PET-OMat-S (machine-learned potential) gives a neutral silicon vacancy (Vac_Si) (site 4 of 7) in W4VGe3Si7 in Cm, no. 8 (30-atom cell, from the pure elements) a formation energy of 2.41 eV.
PBE predicts that bcc iron has a net magnetic moment of 2.20 μB/atom. Experimentally, it has a saturation moment per atom of 2.2 μB (bcc, 0 K).
LDA predicts that carbon replacing nitrogen (C_N) in germanium nitride in I-43d, no. 220 (6.25% C) has a net spin moment of the cell of 1 μB and a largest spin moment on one atom of 0.231 μB.
SCAN gives SnSi2CGe2 in Cm a density of states within about 0.4 eV of the Fermi level of 0.134 states/eV per atom.
PBEsol gives a neutral Si vacancy (site 1 of 8) in Si4C in Cm (30-atom cell) a density of states within about 0.4 eV of the Fermi level of 0.196 states/eV per atom.
PBEsol predicts that the (010) face of HgCd3Te4 in Cm, no. 8 (6.9 Å film) has an ionization energy of 5.38 eV.
r²SCAN gives a (100) film of lithium vanadium oxyfluoride (about 9 Å thick (on the ordered crystal's own axes), with Ni for the outermost V) a net magnetic moment of 0.25 μB/atom.
BLYP gives the (001) surface of rock-salt TiC in Fm-3m (4.3 Å film) a density of states within about 0.2 eV of the Fermi level of 0.192 states/eV per atom.